r²SCAN run on BaSrIrMg (space group R3m), -2.4% biaxial strain in the (0001) plane finished: lattice constant a = 4.440 Å, lattice constant c = 25.49 Å, density = 5.053 g/cm³, mean distance to the nearest neighbour = 2.933 Å, shortest distance from Ba to its first shell of neighbours = 3.345 Å, longest distance from Ba to its first shell of neighbours = 3.381 Å
HSEsol run on MgGa6Al (space group P4/mmm), at 7.5 GPa finished: calculated band gap = 0.00 eV